DFT results

Within DFT-r2SCAN, tetragonal In7PdBa2 (space group P-4m2) is found to have a bare intraband plasma frequency ħω_p of 4.14 eV, a minimum Drude plasma frequency over polarization directions of 3.07 eV, a lowest-energy plasmon of 10.54 eV, a localized surface plasmon resonance quality factor −ε_1/ε_2 at 633 nm of 0.27, an α_s (opaque sample) of 39 % and a luminous transmittance of a 10 nm thick film of 23 %.

orthorhombic GaPtScSi (space group Amm2) was studied in DFT-r2SCAN, where its avg. Bader charge (Sc) equals 1.58 e, its avg. Bader charge (Pt) equals -1.76 e, its avg. Bader charge (Ga) equals 0.06 e and its avg. Bader charge (Si) equals 0.13 e.

Within DFT-r2SCAN, tetragonal Pd9Sc2Y (space group P4/mmm) is found to have an optical dielectric constant (real part, 633 nm) of 23 and an imaginary permittivity ε″ at 633 nm of 19.

CrMn2Ru (space group Fm-3m) was studied in r2SCAN + spin-orbit coupling, where its spin-only saturation magnetization μ₀M_s equals 0.86 T.

monoclinic Pt6IrRh (space group C2/m) was studied in DFT-r2SCAN, where its mean Rh Bader volume equals 13.4 Å^3, its mean Ir Bader volume equals 14.9 Å^3 and its mean Pt Bader volume equals 15.3 Å^3.

tetragonal ZnPt7Sr2P3 (space group I-4m2) was studied in DFT-r2SCAN, where its absorption cross section per unit volume of a small sphere in water from 400 to 700 nm equals 19 μm²/μm³ and its absorption cross section per unit volume of a small sphere in water from 700 to 1350 nm equals 4.1 μm²/μm³.

Within DFT-r2SCAN, monoclinic HgCsF2 (space group P21/c) is found to have a calculated band gap of 3.04 eV.

tetragonal CoZnGeO4 (space group P4122) was studied in DFT-HSE06, where its calculated smallest direct gap equals 3.10 eV.

Within r2SCAN+rVV10, rhombohedral Pa3NaRb4Te8 (space group R-3m) is found to have a 4p-projected electron count per Rb site in the occupied bands of 6.0, a DOS-weighted average of E − E_VBM over occupied Rb 4p states of -12.35 eV, a 6d-projected electron count per Pa site in the occupied bands of 2.4, a 5f-projected electron count per Pa site in the occupied bands of 1.9, a DOS-weighted average of E − E_VBM over occupied Pa 5f states of -0.85 eV and a 5s-projected electron count per Te site in the occupied bands of 1.7.

Within DFT-r2SCAN, Cr2Mn4Ga3N3 (space group C2/c) is found to have an unscreened plasma frequency of 1.92 eV, a v_F,rms of 2.32 ×10⁵ m/s, a resistivity–mean free path product (ρλ) of 34.2 ×10⁻¹⁶ Ω m², an ω_p,min of 1.44 eV, a maximum plasma frequency of 2.23 eV and a ρ_0λ along the best axis of 26.8 ×10⁻¹⁶ Ω m².

rhombohedral Zr2CSe (space group R-3m) was studied in DFT-r2SCAN, where its absorption cross section per unit volume of a small sphere in water from 400 to 700 nm equals 17 μm²/μm³ and its absorption cross section per unit volume of a small sphere in water from 700 to 1350 nm equals 6.0 μm²/μm³.

monoclinic Ba3Be2B5O13H (space group Cm) was studied in DFT-r2SCAN, where its m_e* at 6° from c equals 0.66 mₑ, its electron m* (∥ b) equals 0.70 mₑ and its effective mass of electrons at an angle of 6° to the normal of the (100) plane equals 0.74 mₑ.

ZrB12H12 (space group C2/c) was studied in r2SCAN shifted to the HSE06 gap, where its b-axis refractive index at 589 nm equals 0.35, its principal refractive index at 589 nm (15° from a) equals 1.68 and its refractive index at 589 nm at 13° to the c axis equals 1.95.

YFe2Si2 (space group I4/mmm) was studied in DFT-r2SCAN, where its reflectance (λ = 450 nm) equals 39 %, its reflectance (λ = 550 nm) equals 46 %, its reflectance (λ = 633 nm) equals 48 % and its reflectance (λ = 650 nm) equals 48 %.

trigonal HgBiTlF6 (space group P-31c) was studied in DFT-r2SCAN, where its EFG V_zz (F) equals 5.92 ×10²¹ V/m² and its η_Q(F) equals 0.97.

trigonal CoBa3Sb2O9 (space group P-3m1) was studied in DFT-HSE06, where its calculated smallest direct gap equals 1.53 eV and its calculated energy gap including spin-orbit interaction equals 1.46 eV.

trigonal Sn2Au2PuBa (space group P-3m1) was studied in DFT-r2SCAN, where its magnitude of the Pu spin magnetic moment with spin-orbit coupling equals 4.86 μ_B.

Within DFT-r2SCAN, MgCoRh2C (space group P4/mmm) is found to have a modulus of rigidity of 97.6 GPa, a modulus of elasticity in tension of 251 GPa, a lateral contraction ratio ν of 0.29, a mass per unit volume of 8.06 g/cm³, a B of 195 GPa and an A_U of 0.35.

pyrochlore europium stannate was studied in DFT-r2SCAN, where its B_0 equals 175 GPa.

orthorhombic MnCaBaSe3 (space group Cmcm) was studied in r2SCAN+rVV10, where its mean Ba Bader volume equals 27.6 Å^3, its mean Ca Bader volume equals 13.5 Å^3, its mean Mn Bader volume equals 14.3 Å^3 and its mean Se Bader volume equals 36.5 Å^3.

tetragonal CuNiYSi2 (space group I-4m2) was studied in DFT-r2SCAN, where its average volume per atom equals 15.2 Å3/atom.

monoclinic RbH2Cl3 (space group C2/c) was studied in DFT-r2SCAN, where its H–Cl nearest-neighbor distance equals 1.37 Å and its Rb–Cl nearest-neighbor distance equals 3.28 Å.

BaAgNpO5 (space group C2/c) was studied in DFT-r2SCAN, where its Np–O nearest-neighbor distance equals 1.89 Å, its Ag–O nearest-neighbor distance equals 2.17 Å and its Ba–O nearest-neighbor distance equals 2.67 Å.

triclinic C9H18N2O3S (space group P-1) was studied in r2SCAN+rVV10 shifted to the HSE06 gap, where its n(589 nm) nearly ⊥ ab equals 1.53, its principal refractive index at 589 nm (30° from a) equals 1.64 and its RI at 589 nm (vibration direction 10° from b) equals 1.66.

SrTi4N6 (space group Cmcm) was studied in DFT-r2SCAN, where its EFG V_zz (Sr) equals -7.82 ×10²¹ V/m², its η_Q(Sr) equals 0.52, its magnitude of e²qQ/h at the Sr site equals 57.7 MHz and its highest zero-field quadrupole resonance frequency of the Sr nuclei equals 9.40 MHz.

Within r2SCAN+rVV10, tetragonal BiSr2 (space group I4/mmm) is found to have a calculated band gap of 0.00 eV.

monoclinic In4I3Br (space group P2/c) was studied in r2SCAN+rVV10, where its DOS-weighted average of E − E_VBM over occupied Br 4p states equals -3.28 eV.

Within r2SCAN+rVV10, monoclinic CsBSe3 (space group P21/c) is found to have a m_h at 7° to the (100) plane normal of 1.1 mₑ, a m_h* (∥ b) of 1.4 mₑ and a hole eff. mass (7° from c) of 2.1 mₑ.

Within r2SCAN+U, monoclinic WRb2F7 (space group C2/c) is found to have an EFG V_zz (Rb) of -4.79 ×10²¹ V/m², a η_Q(Rb) of 0.99, a magnitude of e²qQ/h at the Rb site of 15.5 MHz, a highest zero-field quadrupole resonance frequency of the Rb nuclei of 8.90 MHz, an EFG V_zz (W) of 22.9 ×10²¹ V/m² and a η_Q(W) of 0.49.

Within DFT-r2SCAN, orthorhombic RhPtLiO4 (space group Imma) is found to have a hole mass along the a-axis of 2.9 mₑ, a c-axis hole effective mass of 5.3 mₑ and a m_h* (∥ b) of 7.1 mₑ.

orthorhombic Mg5YLa6 (space group Cmmm) was studied in DFT-r2SCAN, where its calculated band gap equals 0.00 eV.

Within DFT-r2SCAN, Sc6AuP2Se3 (space group C2/m) is found to have an avg. Bader charge (Sc) of 1.65 e, an avg. Bader charge (Au) of -1.79 e, an avg. Bader charge (P) of -1.91 e and an avg. Bader charge (Se) of -1.44 e.